Computed values

MgBr₂ (magnesium dibromide) (#164); r2SCAN+rVV10; B_0 21 GPa